Task: estimate the DFT (PBEsol) result for Pt2IrSi3 [P4/mmm].
Answer: bulk modulus 216 GPa

Q: What does DFT (PBEsol) give for cesium sodium niobium selenide (Cs2NaNbSe4) [I-42m, #121]?
A: The bulk modulus is 16 GPa.

Q: What does DFT (PBEsol) give for the Ca-La-Mg compound CaLa2Mg [P4/mmm, #123]?
A: The bulk modulus is 27 GPa.

Q: What does PET-OMat-S (machine-learned potential) give for Ru4Al3Sn [Pmmm]?
A: The bulk modulus is 193 GPa.